Computed values

* YFeSi (P4/nmm): r2SCAN+rVV10 average DOS within approximately ±0.4 eV of the Fermi level 0.776 states/eV per atom
* Ti4Fe5Al (P4/mmm, #123), (1 1 0)-oriented surface, thickness t = 8.2 Å: r²SCAN (remark: doubtful) average DOS within approximately ±0.2 eV of the Fermi level 0.704 states/eV per atom, electron spin polarization in an energy window around E_F -32.61 %, maximum site-projected spin moment 2.454 μB
* Na2ThF6 (P-31m, #162), (11-20)-oriented surface, thickness t = 11.3 Å: r2SCAN+D3(BJ)-ATM+SOC IP 8.47 eV
* Ni3AsS, (010) film, about 13 Å thick (on the ordered crystal's own axes), with Se for the outermost S: HSE06 work function Φ 4.83 eV
* VMo2CrN4 (P3m1, #156), neutral vanadium vacancy (Vac_V), pure-element reservoirs, 32-atom supercell: r²SCAN (remark: doubtful) energy of formation 2.69 eV
* Ti3Sn (Pm-3n, #223), Sb at the Sn position (Sb_Sn), 1-in-8 replacement: HSE06 average DOS within approximately ±0.4 eV of the Fermi level 1.053 states/eV per atom
* In3Te (R-3m, #166), (11-20)-oriented surface, thickness t = 6.2 Å: GGA-PBEsol (remark: doubtful) average DOS within approximately ±0.2 eV of the Fermi level 0.263 states/eV per atom
* Hf2CuGe2 (C2/m, #12), (0 1 0)-oriented surface, thickness t = 5.7 Å: GGA-PBEsol average DOS within approximately ±0.2 eV of the Fermi level 0.852 states/eV per atom
* Mg2Zn2Se3Te (Cm), (010) surface, 4.2 Å film: HISS E_vac − E_CBM 2.90 eV
* Ba3SrBi4O10 (Pmc2_1, #26): MACE-MPA-0 (machine-learned potential) excess enthalpy over a mechanical mixture of Pnma Sr2Bi2O5 and Pnma Ba2Bi2O5 1.509 meV atom⁻¹
* WP2 (Cmc2_1, #36): r2SCAN+rVV10 average DOS within approximately ±0.4 eV of the Fermi level 0.164 states/eV per atom
* ordered GaAs0.4Sb0.6 (I-4m2, #119), (1 0 0)-oriented surface, thickness t = 6.3 Å: PET-MAD-S 1.6 (machine-learned potential) surface energy 0.62 J m⁻²
* PdCu8, (100) film, about 12 Å thick ({110} on the underlying cubic axes), with Zn for the outermost Cu: HSE06 calculated electronic band gap 0.00 eV
* KCrSeTe (R3m), neutral H interstitial, 28-atom cell: r2SCANh calculated widest DOS gap near the Fermi level E_F 1.124 eV, calculated ε(lowest unoccupied) − ε(highest occupied) 1.124 eV, total spin magnetic moment of the cell 20 μB, maximum site-projected spin moment 3.282 μB
* CdHgSeTe (R3m, #160), (11-20)-oriented surface, thickness t = 4.5 Å: GGA-PBEsol calculated minimum direct band gap 1.477 eV
* CaAl2Te4 (Cccm, #66), As at the Te position (As_Te) (site 2 of 2), 1-in-16 replacement: HSE06 (remark: doubtful: it includes the strain energy of another functional's geometry) ΔE_sub 1.90 eV
* InSb-IV (Cmcm, #63), Sc at the In position (Sc_In) (site 1 of 2), 1-in-12 replacement: r²SCAN (remark: doubtful: it includes the strain energy of another functional's geometry) ΔE_sub -1.40 eV
* PtPd2Ag3 (P-3m1, #164), neutral Pt on the Ag site (Pt_Ag), simulation box of 36 atoms: r²SCAN average DOS within approximately ±0.4 eV of the Fermi level 0.673 states/eV per atom
* MnGaGe (P4/nmm, #129), In at the Ga position (In_Ga), 1-in-8 replacement: r²SCAN cell parameter a 4.075 Å, c 5.937 Å, doped-site bond distance d_avg, averaged over the 9 nearest neighbours 2.830 Å, atomic volume change ΔΩ/Ω_0 2.704 %
* K2Al2SeSTe2 (C2, #5): PET-OMAD-S (machine-learned potential) bulk modulus B 25 GPa
* Tl5Te2Br (I4/mcm, #140), neutral Tl on the Te site (Tl_Te), pure-element reservoirs, 32-atom supercell: HSE06 (remark: doubtful: it includes the strain energy of another functional's geometry) energy of formation 2.59 eV
* TiV7O16 (P1): r²SCAN cell volume per atom 10.3 Å³ per atom
* Rb2CaMgSb2 (P-4m2, #115), neutral Rb on the Ca site (Rb_Ca), simulation box of 24 atoms: HSE06 calculated widest DOS gap near the Fermi level E_F 1.099 eV, calculated ε(lowest unoccupied) − ε(highest occupied) 0.000 eV, total spin magnetic moment of the cell 1 μB, maximum site-projected spin moment 0.154 μB
* MnRhAsO (P4/nmm): HSE06 average DOS within approximately ±0.4 eV of the Fermi level 0.162 states/eV per atom, maximum site-projected spin moment 4.078 μB
* double perovskite Cs2NaBiCl6, I at the Cl position (I_Cl), 1-in-18 replacement: SevenNet-0 (machine-learned potential) ΔE_sub 0.98 eV
* Cs2TaOCl5 (I4mm), neutral Cs interstitial, 36-atom cell: GGA-PBEsol (remark: doubtful) total spin magnetic moment of the cell 0.500 μB, maximum site-projected spin moment 0.123 μB
* InGa5S6 (P3m1, #156), Al at the In position (Al_In), 1-in-4 replacement: r2SCAN+D3(BJ)-ATM ΔE_sub -1.02 eV
* TiSnPtS6 (Cm, #8), 2D sheet, layer number N = 1: HSEsol E_vac − E_CBM 5.05 eV
* CdInSbTe (R3m): HSE06 calculated widest DOS gap near the Fermi level E_F 0.716 eV, calculated ε(lowest unoccupied) − ε(highest occupied) 0.716 eV
* K2MgCoH6 (P-3), neutral Li interstitial, 30-atom cell: HSEsol average DOS within approximately ±0.4 eV of the Fermi level 0.195 states/eV per atom
* InNbO4 (P2/c, #13), (0 1 0)-oriented surface, thickness t = 11.6 Å: r2SCAN+SOC E_vac − E_CBM 3.58 eV
* fcc Rh: HSE06 average DOS within approximately ±0.4 eV of the Fermi level 0.909 states/eV per atom